When the CH3CH2CH2* → CH3CHCH2* + H* step on the Ni-terminated δ-Ni2Si(100) slab (axes b < a < c) is calculated with r2SCAN+rVV10//rev-vdW-DF2 (remark: not checked against measurements), the reaction energy relative to isolated adsorbed species, without coadsorbate interactions is -0.26 eV.

When dissociation of adsorbed Al(CH3)2ClF into Al(CH3)2Cl* and F* on Al-terminated Al3Ti(110) is calculated with r2SCAN+rVV10//rev-vdW-DF2 (remark: this method puts whole depositions too far uphill; an adsorbate has partly split), the reaction energy relative to isolated adsorbed species, without coadsorbate interactions is 0.62 eV.